Computed values

compound	symmetry	system	method	remark	result	experimental value
dissociation of adsorbed SiHCl₃ into SiCl₃* and H* on the Ru/Si-terminated (110) surface of CsCl-type RuSi at an extra Si precoverage of 14.4 nm⁻²	-	A = 0.97 nm²	r²SCAN+rVV10//rev-vdW-DF2	the same calculation in rev-vdW-DF2 missed its lab check on clean surfaces' barriers; the clean surface's value is doubtful; it binds differently on the clean surface	transition-state energy relative to that on the clean surface, both referenced to the gas phase 0.97 eV	-
diamond cubic Si	Fd-3m	Au on Si's site next to interstitial O, net spin 1 μB at charge 0 and 0 μB at charge -1	r2SCAN	-	ΔQ (0/-1) 1.65 amu^½ Å; maximum atomic displacement between charge states 0 and -1 0.09 angstrom	-
MoSi2	I4/mmm	cleavage through a sheet of Mn on Mo sites in the (001) plane, C11b structure, 2.44 Mn per nm² or 1 per 4 primitive cells of the plane, neutral cell, cut between atomic planes 1.33 Å apart, with Si outermost on both sides	PBEsol on rescaled r²SCAN geometries	not checked against measurements; may be of another magnetic state	change in work of separation per Mn solute atom vs. the undoped crystal, without surface relaxation -0.38 eV; ideal cleavage strength (rigid separation, estimated at the opening where the r2SCAN stress peaks) 35.0 GPa; relative change in peak traction compared with the pure crystal, estimated at the r2SCAN peak opening -2.4 %	-
zinc cluster containing 3 atoms, supported on rhodium(111)	-	most stable isomer not lying flat on the surface	PBEsol	-	shortest intracluster Zn–Zn distance 2.48 angstrom; distance to the nearest surface Rh atom 2.46 angstrom; cluster charge by Bader (QTAIM) partitioning 0.62 e; sum of the Hirshfeld spin moments of the cluster atoms 0.0 Bohr magnetons; cluster–support adhesion energy, E_adh (gas-phase cluster fixed in the adsorbed geometry as reference, positive for binding) 4.47 eV	-
Ga vacancy near the pseudomorphic In₀.₅Ga₀.₅As/InP(001) interface	-	5.2 Å into the In₀.₅Ga₀.₅As from interface 1, site bonded to 4 As	HISS	one site in one model; a broken-symmetry spin state; the same calculation in HSE06 missed its lab check	effective correlation energy U_eff at charge state -2 0.24 eV	-
decomposition of surface-bound N₂H₄ to surface-bound NH₂NH and H on Mo(321) with 10.8 coadsorbed F atoms per nm²	-	A = 1.11 nm²	harmonic transition-state theory on RPBE//rev-vdW-DF2	any barrier to entering the layer is left out	common logarithm of the reaction probability per surface collision from the gas phase at 300 °C, layer blocking not included -9.8	-
initially adsorbate-free W(110) slab with F added at an areal density of 7.1 nm⁻²	-	recoil ejection of WF from the surface, whole WF group kicked away from the surface along its normal, ligands shared with neighbours included, 10 W-W, 1 W-F and 1 F-W surface bonds, W 1.55 Å below the topmost atom, 0.85 nm² slab cell at 0 K, single trajectory, 11.99 eV recoil	r²SCAN molecular dynamics	-	maximum atomic displacement in the slab as the WF clears the surface 1.17 angstrom	-
a-In–Ga–Zn–O with cation ratio In:Ga:Zn = 2:3:1	-	In atom (bonded to 6 O; 2.77 Å from the defect) at interstitial H (charge -1; as a hydroxyl; nearest metals Ga at 2.3 Å, Ga at 2.4 Å, In at 2.7 Å, In at 2.8 Å and In at 3.0 Å)	r2SCAN	not checked against measurements; a learned potential made the glass; metals trap two of the electrons, and in HSE06 such forms are almost never as stable as charge +1; includes a lasting rearrangement of the glass; without the cell's charged background, about 0.2 eV higher per unit of positive charge; with the core hole its sign may differ	In 1s binding energy shift without final-state effects, relative to the In average in the defect-free film 0.39 eV; initial-state ΔBE(In 1s) vs. the same atom without the defect 0.24 eV	-
single Ga-for-B substitution adjacent to adsorbed atomic hydrogen in a monolayer of hexagonal BN in vacuum	-	-	rev-vdW-DF2	depends on the cell's size; not checked against measurements	binding energy (positive means attraction) for neutral defects 1.98 eV	-
o-HfO₂	#29	W on the Hf site, N↑ − N↓ equivalent to 2 μB at q = -2 and 1 μB at q = -3	r2SCAN	one charge is never the lowest (negative U); such values missed their lab check	relaxation energy in charge state -2, from the equilibrium geometry of charge state -3 1.18 eV; Huang–Rhys S of the final charge state -2 after a vertical transition at the geometry of charge state -3 53; 1D effective phonon energy ħΩ, charge -2, -2/-3 CCD 18 meV; relaxation energy in charge state -3, from the equilibrium geometry of charge state -2 1.08 eV; Huang–Rhys S of the final charge state -3 after a vertical transition at the geometry of charge state -2 54; 1D effective phonon energy ħΩ, charge -3, -2/-3 CCD 16 meV	-
Co	P63/mmc	(4-1-30) surface, unreconstructed, terrace ending in a close pair of planes, vicinal to (10-10), second lowest-energy edge termination in PBEsol, whose least coordinated atom is Co with 5 neighbours	RPBE on rescaled PBEsol geometries	not checked against measurements	work function φ 4.18 eV	Co (phase not stated): work function = 5 eV (typical literature value)
HfZrO4	Pc	vacancy of O next to a vacancy of O, on the O site with 2 Hf + 1 Zr neighbours at a mean 2.11 Å and the O site with 2 Hf + 2 Zr neighbours at a mean 2.19 Å, net spin 0 μB at charge -2 and 1 μB at charge -3	DD-r²SCAN	one charge is never the lowest (negative U); the host also self-traps holes; such values missed their lab check	luminescence band width at 0 K for capture of a hole by the defect with charge -3 0.48 eV	-